DFT results

We ran GGA-PBEsol on an isolated Cr adatom on Au(111) (remark: the same calculation in r2SCAN+rVV10 missed its lab check on barriers) and found that its activation energy for adatom hopping along the easiest direction is 0.077 eV.
We ran PBEsol ΔSCF on r2SCAN geometries on an added Cl atom (bonded to 3 Ti at 2.46 to 2.60 Å and 2 Zr at 2.49 to 2.53 Å; 1.6 Å into the orthorhombic Hf0.5Zr0.5O2 from the electrode's outer plane that the polarization points towards) at Cl on O's site (1.6 Å into the orthorhombic Hf0.5Zr0.5O2 from the electrode's outer plane that the polarization points towards) in a stack of TiN(111)/o-Hf<sub>0.5</sub>Zr<sub>0.5</sub>O<sub>2</sub>/TiN(111) capacitor (remark: atoms' shifts narrowly missed their lab check; one small model of the interface; includes a wider rearrangement of the stack; atoms move off their sites; the stack's own moments are left out; the oxide's binding energies are probably too high) and found that its Cl 2p3/2 CEBE (zero at E<sub>F</sub>, scale calibrated to one measured line) is 201.06 eV.
When interstitial H (charge -1) in a-Ga-Zn-O (cation ratio Ga:Zn = 2:1) is calculated with r²SCAN (remark: not checked against measurements; a learned potential made the glass; with the core hole its sign may differ; some sites include a lasting rearrangement of the glass; most sites probably have a lower form), the 1σ dispersion of the initial-state O 1s binding energy shift among 32 sites, averaged per site over O within 4 Å of the defect, relative to the same atoms without the defect is 0.11 eV.
We ran r2SCAN ΔSCF on a Ga atom (with a share of the trapped electrons; neighbours O at 1.84, 1.91 and 2.02 Å; nearest metal Ga at 2.43 Å; 2.09 Å from the defect) at an O vacancy holding one H (charge -1; as H on metal; the missing O was bonded to 2 Ga and 1 Zn; nearest metals Ga at 1.4 Å, Ga at 2.1 Å, Zn at 2.6 Å, Ga at 2.9 Å and Ga at 3.1 Å) in amorphous In-Ga-Zn-O (In:Ga:Zn = 1:2:1) (remark: not checked against measurements; a learned potential made the glass; it may ionize in a larger cell; metals trap two of the electrons, and in HSE06 such forms are almost never as stable as charge +1; without the cell's charged background, about 0.2 eV higher per unit of positive charge) and found that its Ga 2p core-level shift (CLS) from the mean Ga binding energy in the pristine film is -0.68 eV.
When the gas-phase reaction PtClF(CO)<sub>2</sub> + HF → PtF<sub>2</sub>(CO)<sub>2</sub> + HCl is calculated with transition-state theory with Eckart tunneling on PW6B95-D3(BJ)//ωB97X-D3(BJ) (remark: the same calculation in ωB97M-V missed its lab check on rates), the log10 rate constant (cm3 molecule-1 s-1, 100 °C, high-P limit) is -25.8, the log10 rate constant (cm3 molecule-1 s-1, 200 °C, high-P limit) is -23.1, the log10 rate constant (cm3 molecule-1 s-1, 300 °C, high-P limit) is -21.4 and the log10 rate constant (cm3 molecule-1 s-1, 400 °C, high-P limit) is -20.1.
When the reaction ScCp2Cl* → ScCpCl* + (Cp)* on Al/Sc-terminated Al3Sc(111) precovered with 10.3 H per nm² (supercell area of 2.03 nm²) is calculated with RPBE//rev-vdW-DF2 (remark: DFT didn't follow the whole path; the clean surface's value is doubtful; it binds differently on the clean surface), the difference in gas-referenced transition-state energy between the covered and clean surfaces (covered − clean) is 1.08 eV.
We ran r2SCAN ΔSCF on r2SCAN+rVV10 geometries on an O atom (in HO2; bonded to H and O) of reacted O2 (turned into HO2 (with H from the slab, on Si)) on α-cristobalite SiO2(101) with 4.9 Si-H per nm² (coverage 0.61 per nm²) (remark: not checked against measurements; other products may be lower) and found that its O 1s CLS in the initial-state approximation, relative to O bonded to 2 H in an isolated H<sub>2</sub>O molecule is 2.13 eV.
When the gas-phase dissociative electron attachment e⁻ + TeH(OtBu) → TeH⁻ + OtBu is calculated with B2GP-PLYP-D3(BJ)//ωB97X-D3(BJ) (remark: not checked against measurements), the thermochemical threshold at 0 K is 0.19 eV.
We ran PBE0-D3(BJ)/SMD//B3LYP-D4 on the reaction H<sub>2</sub>O<sub>2</sub> + Sc(OH)<sub>2</sub>(OScF<sub>2</sub>(H<sub>2</sub>O))(H<sub>2</sub>O) → ScF<sub>2</sub>(OOH)(H<sub>2</sub>O) + Sc(OH)<sub>3</sub>(H<sub>2</sub>O) in water (non-ionized species at 1 mol·L⁻¹ in pure water, solvent not modeled explicitly) (remark: checked against only a few measurements) and found that its free-energy change ΔG from reactants to products at 25 °C is 27.6 kJ/mol.
When a free-standing 0.87 nm thick (111) film of TiSi2 (Fddd) (with a the shortest axis and c the longest, 14 atomic layers, both faces Si-terminated and cut 0.28 Å above the next Si layer, with 4.4 F atoms/nm² adsorbed in an ordered layer on the top face) is calculated with RPBE on rescaled r2SCAN geometries, the DOS at E<sub>F</sub> per conductor atom is 0.403 states/(eV atom).
We ran DFT-LDA on Ca<sub>4</sub>Ti<sub>3</sub>O<sub>10</sub> (Ruddlesden-Popper) ((001) film at +2% biaxial strain, space group Pc) (remark: not checked against measurements; the Ruddlesden-Popper cell can't hold tilts that may lower it) and found that its total-energy difference (strained minus stress-free cell) is 144.3 meV per formula unit and its average in-plane stress σ<sub>avg</sub> (> 0 for tension) is 4.6 GPa.
We ran HSE06 ΔSCF on r2SCAN+rVV10 geometries on an O atom (bonded to Ru, and to P of the surface; one of 2 alike) of intact adsorbed RuO4 on clean InP(110) (coverage = 0.68/nm2) (remark: its lab check passed, but had no case like this; partly dissociated, with a bond stretched by over 18%; at best metastable, as a reacted form is lower) and found that its O 1s BE (vs. E<sub>vac</sub> of the adsorbate-free surface, one-point calibration to experiment) is 534.93 eV.
We ran RPBE//rev-vdW-DF2 on the dissociation of adsorbed OH into adsorbed H and O on Al-terminated NiAl(100) and found that its activation barrier relative to the adsorbed reactant is 0.82 eV.
When cyclo[C(CHCH<sub>2</sub>)CHCHCHCH]* + * → cyclo[C(CHCH)CHCHCHCH]* + H* over Rh(100) is calculated with r2SCAN+rVV10//rev-vdW-DF2 (remark: not checked against measurements), the reaction energy for separately adsorbed reactants and products is -0.06 eV.
We ran RPBE on diffusion of the pair of substitutional Si and a vacancy on Cu sites in bulk θ-CuAl2 (remark: not checked against measurements; a path might leave an antisite behind) and found that its diffusion barrier is 0.89 eV.
When an In atom (bonded to 6 O; to 5 O without the defect; 3.65 Å from the defect) at an O vacancy (charge +2; the missing O was bonded to 1 In and 3 Zn; nearest metals Zn at 1.9 Å, Zn at 2.4 Å, Zn at 2.4 Å, In at 2.6 Å and Zn at 3.1 Å) in amorphous In-Ga-Zn-O (In:Ga:Zn = 2:1:2) is calculated with r²SCAN (remark: such values missed their lab check, which had only other elements; a learned potential made the glass), the C_Q (e²qQ/h) of ¹¹⁵In is -336 MHz and the EFG asymmetry parameter η is 0.15.